Computed values

Mg5S4Se (R3m)
functional: PET-MAD-S 1.6 (machine-learned potential)
enthalpy of formation: -1.6 eV per atom

NbHfO₄ (P4̄m2), uniaxial strain ∥ [110]: -3.6%
functional: revTPSS
near-Fermi-level density of states (DOS, window half-width ≈ 0.2 eV): 0.633 states/eV per atom

SiGeC4N8 (P-43m)
functional: PET-OMAD-S (machine-learned potential)
mean atomic volume: 22 Å³/atom

MgYGaO4 (I4mm)
functional: PBE
ρ_calc: 4.994 g/cc
average nearest-neighbor distance: 1.944 angstrom
cell parameter a: 3.743 angstrom
average distance from the Mg site to its first coordination shell: 1.948 angstrom

PtNa₂ (P6₃/mmc), +1.5% biaxial strain in (101̄0), no Poisson relaxation
functional: MACE-MPA-0 (machine-learned potential)
E(ε) − E(0): 1.338 meV per atom
direction-averaged in-plane stress σip (positive for tension): 0.629 GPa

Sn4S6SeTe (P3m1)
functional: LDA
near-Fermi-level density of states (DOS, window half-width ≈ 0.4 eV): 0.400 states/eV per atom

ordered HfSn₀.₅Si₀.₅O₄ (I4̄m2), +4.5% biaxial strain in (100), no Poisson relaxation
functional: MACE-MPA-0+D3(BJ) (machine-learned potential)
E(ε) − E(0): 65.30 meV per atom
direction-averaged in-plane stress σip (positive for tension): 16.83 GPa

MnRh6Co (P-6m2), -2.4% uniaxial strain along [1-100]
functional: PBE
cell parameter a: 5.316 angstrom
cell parameter along the c axis: 4.329 angstrom
ρ_calc: 11.28 g/cc
average nearest-neighbor distance: 2.638 angstrom
minimum first-shell distance around Mn: 2.651 angstrom
longest Mn–neighbour distance in the first coordination sphere: 2.723 angstrom

MoNb (Cmmm), shear strain of +1.5% between the [010] and [100] directions
functional: TPSS
calculated band-gap energy: 0.0 eV

SnNiAg₂ (P4/nmm), biaxially strained by +2% in the (110) plane
functional: PBEsol
cell parameter a: 4.149 angstrom
cell parameter along the c axis: 7.637 angstrom
ρ_calc: 9.939 g/cc
average nearest-neighbor distance: 2.704 angstrom
minimum first-shell distance around Ni: 2.611 angstrom
longest Ni–neighbour distance in the first coordination sphere: 2.995 angstrom

Ga₃ScO₆ (Cm), same cell size and shape as AlGa₃O₆
functional: PBEsol
calculated direct gap Eg,dir: 3.353 eV

AlTlIn₂SbAs₃ (Cm)
functional: PBEsol
mean atomic volume: 29 Å³/atom